DFT results

crystal  space group  system  functional  remark  E_form [eV/atom]  observed
PbGe7  Pmm2, #25  -  PET-MAD-S 1.6 (machine-learned potential)  -  0.1  -
Zr3HfO8  Amm2  -  PW91  doubtful: it includes the strain energy of another functional's geometry  -3.6  -
Ca6AuMg  C2/m, #12  -  PET-OMAD-S (machine-learned potential)  -  -0.2  -
Zr3TaTi4Si8  Pmm2, #25  -  DFT-r2SCAN  doubtful: it includes the strain energy of another functional's geometry  -0.5  -
SnBi2Te4  -  nanosheet  DFT-PBEsol  -  -0.2  -
IrCoNiSi6  I4mm  -  SevenNet-l3i5 (machine-learned potential)  -  -0.5  -
BaFe2As4  Fddd  -  DFT-PBE  -  -0.4  -
InGe2SbS5  -  nanosheet  SCAN  doubtful: it includes the strain energy of another functional's geometry  -0.3  -
3C-SiC  F-43m  -  MS2  doubtful: it includes the strain energy of another functional's geometry  -0.2  formation enthalpy = -65.3 kJ/mol, or -0.338 eV/atom (β, cubic, 298 K)
CsHgFeF6  Imma, #74  -  PBE+U  -  -2.5  -
TiZrN2  P-6m2  -  DFT-PBEsol  -  -2.0  -
Hg2Zn2S3Se  P3m1, #156  -  DFT-PBEsol  -  -0.4  -